Simulation summary

crystal  symmetry  system  method  remark  result
Zn2Cd3HgS4Se2  P1  -  mTASK  -  electron effective mass m* 0.20 m_e
Co4PtAl5  P4/mmm  -  PET-OMat-S (machine-learned potential)  -  single-crystal elastic constant C44 114.6 GPa; Poisson's ratio (Hill) 0.282; polycrystalline longitudinal elastic wave velocity v_l 6.227 km s⁻¹; v_t (polycrystal) 3.433 km s⁻¹; θ_D^el 494.4 K
AuIn2Sn2Sb  R-3m  point defect Sn_{i}^0, simulation box of 24 atoms  HISS  doubtful: the cells may differ in a second way, such as a distortion that only some of them made, so their differences needn't come from the stated change  density of electronic states g(E) within roughly 0.4 eV on either side of the Fermi level 0.359 states/eV per atom
NbRhCo4  F-43m  -  MS-B86bl  -  density of electronic states g(E) within roughly 0.4 eV on either side of the Fermi level 1.067 states/eV per atom; spin polarization near E_F -56.24 %; max. atomic spin moment m_s 1.643 μB
GaAl3N2P2  P3m1  -  PBEsol  -  ΔH_f -0.5 eV per atom
InGaSSe  P3m1  2D sheet, 1 ML  r²SCAN+D3(BJ)-ATM  doubtful  electron affinity 4.3 eV
MgNb17C9  Cm  -  r²SCAN-L  -  density of electronic states g(E) within roughly 0.4 eV on either side of the Fermi level 0.510 states/eV per atom
Sr2CuO2ClI(100) surface  I4mm  d_slab = 4.0 Å  HISS  doubtful: it includes the strain energy of another functional's geometry  surface formation energy 0.6 J m-2